DFT results

GeSn9 [R3m], -1.5% biaxial strain in the (0001) plane / SevenNet-l3i5 (machine-learned potential) / lowest optical-branch frequency at the BZ center (negative for an imaginary mode): 17.33 1/cm